Simulation summary

formula  symmetry  system  method  result
AgCd2AlO4  I-42m  -  r2SCAN meta-GGA  atomic volume 14.3 Å³/atom
NiAuO2(NO3)  P-1  -  r2SCAN+rVV10  ρ_calc 6.10 g/cm^3; energy relative to competing phases 100 meV atom⁻¹; energy of cohesion 3.91 eV per atom; DOS at EF 0.04 per eV per atom
V2NiPtSi2  Pmn21  (001) surface  r2SCAN meta-GGA  specific surface energy 2.36 J m⁻²
Ba2Sr2Ag2PbBi2Te6  R-3m  -  r2SCAN+rVV10  B0 39 GPa
BaYCuO3  Pbcm  -  PET-MAD, harmonic, on a structure that the potential relaxed and DFT didn't  lowest zone-center optical phonon frequency (MLIP, imaginary shown as negative) 26 cm^-1; ω_max(Γ) (MLIP, no LO-TO splitting) 717 cm^-1; MLIP-predicted frequency of the softest cell-doubling mode (negative for an unstable mode) 7 cm^-1; frequency of the most unstable phonon mode with a machine-learned interatomic potential (negative, or 0 if all modes are stable) 0 cm^-1; highest phonon wavenumber calculated with a machine-learning force field 717 cm^-1; average phonon frequency from a machine-learning interatomic potential 263 cm^-1
AgBi2SbO6  P-1  -  r2SCAN+rVV10  ρ_calc 8.43 g/cm^3; energy relative to competing phases 23 meV atom⁻¹; energy of cohesion 4.11 eV per atom
Mn4GaGe(111) surface  P4/nmm  -  r2SCAN meta-GGA  specific surface energy 1.43 J m⁻²
Cr2Cd2C  P-3m1  -  r2SCAN meta-GGA  net magnetic moment μ 0.00 μB/atom
SrRuO4  P2_1/c  -  r2SCAN meta-GGA  net magnetic moment μ 0.00 μB/atom
Ba2AgSbO5  Cmmm  -  r2SCAN meta-GGA  net magnetic moment μ 0.00 μB/atom
Au2ZrGeNbAsO10  P2_1  no spin  r2SCAN meta-GGA  atomic volume 12.1 Å³/atom
Y2Zr2O7(10-1) surface  P1  -  r2SCAN meta-GGA  specific surface energy 1.27 J m⁻²